| formula | method | trap depth E_t for the first electron [eV] | first-electron relaxation energy [eV] | effective Hubbard U of the defect [eV] | BE [eV] |
|---|---|---|---|---|---|
| Ti–V_O pair (threefold O site) in HfO2 at Δμ(O) = −3 eV | VASP (PBEsol, Makov-Payne) | 1.45 | 0.955 | 0.344 | 0.485 |